Ca3Rh4Sn13 [Pm-3n], Pb substituting for Sn (12-fold site), 1 in 26; GGA-PBE; N(E) within ~0.4 eV of E_F: 0.409 states/eV per atom
Al3Mg [Cmmm], point defect Si(Al) (next to 8 Al and 4 Mg), 1 out of 24; GGA-PBEsol; N(E) within ~0.4 eV of E_F: 0.353 states/eV per atom
alpha-Zr [P63/mmc], point defect Hf(Zr), 1 out of 36; LDA; N(E) within ~0.4 eV of E_F: 1.083 states/eV per atom
Mo2WTaS8 [Cm]; r²SCAN+D3(BJ); N(E) within ~0.4 eV of E_F: 0.243 states/eV per atom
rock-salt NbC, point defect Hf(Nb), 1 out of 16; rev-vdW-DF2; N(E) within ~0.4 eV of E_F: 0.361 states/eV per atom
VNbTi2N4 [Pmmm]; GGA-PBEsol; N(E) within ~0.4 eV of E_F: 0.550 states/eV per atom
Fe3NiB4 [Pm], C substituting for B (site 1 of 4), 25% C; GGA-PBEsol; N(E) within ~0.4 eV of E_F: 0.689 states/eV per atom; spin polarisation near the Fermi level: -32.96 %; total spin magnetic moment of the cell: 1.772 μB; largest single-site spin moment (m_max): 0.677 μB
Co2Zr [Fd-3m], point defect Mo(Co), 6.25% Mo-doped; GGA-PBEsol; N(E) within ~0.4 eV of E_F: 1.233 states/eV per atom